First-principles data

Calculations on the initial uptake of Hf(NO3)4 with no inhibitor on amorphous WO3 with 4.1 OH per nm² (a model of tungsten's native oxide) versus amorphous SiO2 with 4.1 OH per nm² (precursor at 10 Pa) with transition-state theory on optB88-vdW//r2SCAN+rVV10 (no better than guessing on published processes) (remark: r2SCAN+rVV10 missed its lab check on sticking probabilities; first steps on ideal surfaces, not a film's selectivity; one patch of a glass that a learned potential made; the slab has a lower form; this approach missed its lab check on selectivity; uptake on oxidised W may be too high) yield a decades of uptake selectivity, oxidised W over SiO₂, at 250 °C of 2.4 and a decades of uptake selectivity, oxidised W over SiO₂, at 350 °C of 3.0.